Computed values

* ZrCo3Ge3 (No. 166): DFT-r2SCAN density 8.37 g/cm³, energy above competing phases 115 meV/atom, cohesive energy 4.75 eV/atom, states at Fermi level 0.47 per eV per atom
* AgTe2 (Pa-3): r2SCAN+rVV10 density 7.15 g/cm³, cohesive energy 2.76 eV/atom, states at Fermi level 0.586 per eV per atom
* MoSeF7 (No. 164): r2SCAN+U+rVV10 density 3.60 g/cm³, energy above competing phases 145 meV/atom, states at Fermi level 0.30 per eV per atom
* CuFeSc2O5 (P-6m2): DFT-r2SCAN magnetisation with spins free to turn 0.00 T, lead of the lowest order, collinear or not, over parallel spins 336 meV per magnetic atom
* TiIr2O7 (No. 14): r2SCAN+rVV10 largest atomic moment 0.60 μB, magnetisation 0.00 T, size of the spin polarisation at Fermi level 0.00 %, lead of parallel spins over the best other order -27 meV per magnetic atom
* Na3CrF4 (No. 221): r2SCAN+U calculated band gap 0.00 eV
* BaTi3O7 (No. 166): r2SCAN+U calculated least direct gap 2.50 eV
* VNiRh4Ga2 (No. 123): DFT-PBEsol formation energy -0.49 eV/atom
* YAuF6 (No. 84): DFT-r2SCAN magnetic moment 0.00 μB/atom
* Ti3Co3GaGe2 (P-62m): DFT-r2SCAN volume 13.8 Å³/atom
* MgTi2Au (P42/mmc): DFT-r2SCAN (remark: the magnetic order is undecided) magnetic moment 0.00 μB/atom
* Cu2SiO4 (No. 70): r2SCAN+U density 4.90 g/cm³, energy above competing phases 70 meV/atom
* TiGe (No. 62): DFT-r2SCAN (remark: the crystal is unstable) energy given off on taking up H2 0.38 eV per molecule
* Mg3O2S (No. 59): r2SCAN+rVV10 density 3.11 g/cm³, energy above competing phases 110 meV/atom, cohesive energy 4.84 eV/atom
* Zn2CoMnO4 (No. 6): r2SCAN+U bulk modulus 140 GPa
* IrO3 (No. 63): r2SCAN+rVV10 density 8.48 g/cm³, cohesive energy 4.52 eV/atom, states at Fermi level 0.551 per eV per atom
* ScTiSbO6 (No. 150): r2SCAN+rVV10 formation energy -2.82 eV/atom
* RhPdSn(010) surface (No. 62): DFT-r2SCAN surface energy 1.46 J/m2
* RbK2LiGe3Si (No. 62): DFT-r2SCAN formation energy -0.28 eV/atom
* Li5Fe4SiO4(PO4)3 (No. 1), element: Li: r2SCAN+U calculated band gap with all the Li removed 0.28 eV
* Ca2SiO4 (No. 111): DFT-r2SCAN magnetic moment 0.00 μB/atom
* RuO2(110) surface (No. 136): DFT-r2SCAN work function 5.68 eV [experiment: RuO2 (P42/mnm): work function = 4.8 eV]
* Ti3CdC2 (No. 166): DFT-r2SCAN formation energy -0.75 eV/atom
* PdAgGa2 (No. 11): DFT-r2SCAN density 8.86 g/cm³, energy above competing phases 51 meV/atom, cohesive energy 3.46 eV/atom, states at Fermi level 0.25 per eV per atom